According to HSEsol, the Cl6 Cs1 I1 (11-20) surface in R-3m (film 15.0 angstroms in thickness) has an electron affinity (EA) of 4.66 eV. At the r²SCAN level, the Al3 Ca3 Ni1 Si2 (10-10) surface in P-62m (film 17.7 angstroms in thickness) shows an electron work function of 3.01 eV. According to r²SCAN+rVV10, Bi1 S6 Sc3 in P21/m has a directionally averaged hole effective mass (harmonic mean) of 0.740 m_0. At the GGA-PBEsol level, the Cr2 Fe1 Se4 (010) surface in C2/m (film 7.2 angstroms in thickness) shows a near-Fermi-level density of states (DOS, window half-width ≈ 0.2 eV) of 0.539 states/eV per atom, a spin polarisation near the Fermi level of 40.51 % and a largest atomic spin magnetic moment of 2.654 μ_B. According to GGA-PBEsol, S3 Se1 Te3 Zn7 in Cm has a directionally averaged hole effective mass (harmonic mean) of 0.251 m_0 and an E_mix (ref. Zn7S3Te4 and Zn7S3Se4, both Imm2) of 3.505 meV per atom. At the r²SCAN level, neutral Pt on the Ag site (Pt(Ag)) (8-fold site) in Ag3 F7 Pt1 in Cm (33-atom supercell) shows a net spin magnetisation per cell of 1 μ_B and a largest atomic spin magnetic moment of 0.521 μ_B. At the r²SCAN level, a substitutional Hf impurity at the Sc site (Hf(Sc)) in Heusler ScNi2In (1-in-8 replacement) shows a near-Fermi-level density of states (DOS, window half-width ≈ 0.4 eV) of 0.642 states/eV per atom. At the r²SCAN level, a substitutional W impurity at the Ti site (W(Ti)) (site 1 of 3) in C3 Si2 Ti5 in R-3m (1-in-20 replacement) shows an a-axis length of 3.060 Å, a unit-cell edge length c of 45.71 Å, an average bond length at the dopant site (6 nearest neighbors) of 2.177 Å and a volume change per atom of -0.265 %. According to GGA-PBEsol, the Mg1 Rh2 Si1 (001) surface in Cmcm (film 14.0 angstroms in thickness) has a near-Fermi-level density of states (DOS, window half-width ≈ 0.2 eV) of 0.496 states/eV per atom. At the HSE level, Cd1 S1 Se2 Zn2 in Cm shows a cell volume per atom of 23.9 Å3/atom. According to GGA-PBEsol, a substitutional Zn impurity at the Al site (Zn(Al)) (6-fold site) in Al7 Ti6 in R-3m (1-in-28 replacement) has a substitution energy E_sub of 0.04 eV. According to LDA, a neutral Zn vacancy (site 2 of 2) in AgCuZn2 in I-4m2 (36-atom cell, from the pure elements) (remark: doubtful: it includes the strain energy of another functional's geometry) has an E_form of 0.86 eV. According to HSE, Cd2Zn2S3Se in P2 has a computed largest energy gap near the Fermi level of 2.322 eV and a computed HOMO-LUMO gap of 2.322 eV. At the r²SCAN level, the (100) surface of Zr2PdH2 in I4/mmm (4.7 Å film) shows a surface formation energy of 1.78 J m-2. According to r²SCAN, Mg2 Ra3 Sb4 in C2/m has an a-axis length of 18.65 Å, a lattice constant b of 4.959 Å and a unit-cell edge length c of 8.014 Å. According to HSE, Ba2 Cu1 O6 W1 in I4/mmm (remark: doubtful) has a computed largest energy gap near the Fermi level of 2.981 eV.